Computed values

* matlockite-type SrFBr (space group P4/nmm), (100) surface, 8.3 Å film: PBEsol surface energy 0.5 J/m²
* orthorhombic ordered TaAs0.5P0.5 (space group Imm2), (010) surface, d_slab = 8.5 Å: PET-OMAD-S (machine-learned potential) surface energy 2.7 J/m²
* In2AlP3 (space group P-3m1), (10-10) surface, 9.9 Å film: PBE surface energy 0.5 J/m²
* thortveitite-type scandium disilicate, (110) surface, d_slab = 15.4 Å: SevenNet-0 (machine-learned potential) surface energy 0.9 J/m²